Cs2NaCdF6 (#225) by HSE06 => calculated band gap 0.00 eV
Ta4N3 (I4/mmm) by HISS => calculated band gap 0.00 eV
BN (boron nitride) (#42), at 1 GPa by evGW0@r2SCAN => calculated band gap 5.02 eV [expt.: BN (hexagonal (α-BN), P63/mmc) at ambient pressure: band gap 6.0 eV (approximate)]
ScNi2Si2 (I4/mmm), on the lattice of EuNi2Si2 by OFR2 => calculated band gap 0.00 eV
Mg4Te3O (#215) by r2SCAN0 => calculated band gap 1.83 eV
In3Al2N4As (#160), -2% biaxial strain in the (10-10) plane by PBEsol => calculated band gap 0.00 eV
Ag2SeO4 (Fddd), on the lattice of Ag2SO4 by r2SCAN => calculated band gap 0.66 eV
RbBrF6 (rubidium hexafluorobromate) (#166), +1.5% biaxial strain in the (10-10) plane by r2SCAN => calculated band gap 4.23 eV